First-principles data

Calculations on Ga5NSb4 (Imm2) with DFT (r2SCAN) yield an electronic DOS in a window of about ±0.2 eV centered on the Fermi energy of 0.065 states/eV per atom.
With DFT-LDA, we obtain for NiNbTa (P4/nmm, #129) an electronic DOS in a window of about ±0.2 eV centered on the Fermi energy of 0.882 states/eV per atom.
With rev-vdW-DF2, we obtain for SnAgAu2 (R3m, #160) (in the unit cell of Au2CuSn) an electronic DOS in a window of about ±0.2 eV centered on the Fermi energy of 0.295 states/eV per atom and a Fermi velocity averaged over the Fermi surface of 10.89 10⁵ m/s.
Calculations on ordered NiSn0.25Si0.75 (Cmm2, #35) with OFR2 yield an electronic DOS in a window of about ±0.2 eV centered on the Fermi energy of 0.290 states/eV per atom.